Simulation summary

Calculations on holes in YN (space group P63/mmc) with HSE06+SOC yield a Seebeck coefficient at 600 K (doping 1e+18 per cm³) of 512 μV/K, a Seebeck coefficient at 600 K (doping 1e+19 per cm³) of 317 μV/K, a Seebeck coefficient at 600 K (doping 1e+20 per cm³) of 146 μV/K and a Seebeck coefficient at 600 K (doping 1e+21 per cm³) of 72 μV/K. Calculations on mobile holes (h⁺) in SnZnCu2S4 (space group P-42c) with HSE06+SOC yield a Seebeck coefficient at 600 K (doping 1e+18 per cm³) of 676 μV/K, a Seebeck coefficient at 600 K (doping 1e+19 per cm³) of 479 μV/K, a Seebeck coefficient at 600 K (doping 1e+20 per cm³) of 285 μV/K and a Seebeck coefficient at 600 K (doping 1e+21 per cm³) of 112 μV/K.